DFT-PBEsol gives NbO4Sc (C2/c) a bulk modulus B of 163 GPa.

DFT (r2SCAN) gives At3Tl2 (I4_1/amd) a bulk modulus B of 19 GPa.